Simulation summary

Within r2SCAN meta-GGA, tetragonal Ni9ZnSi2 (space group P4/mmm) is found to have a width of hyperbolic range of 0.00 eV and a mean interband ε2 from 800 to 2500 nm of 61. tetragonal NbNi6Al (space group P4/mmm) was studied in r2SCAN meta-GGA, where its reflectance (450 nm) equals 62 %, its reflectance (550 nm) equals 61 %, its reflectance (633 nm) equals 67 % and its reflectance (650 nm) equals 68 %.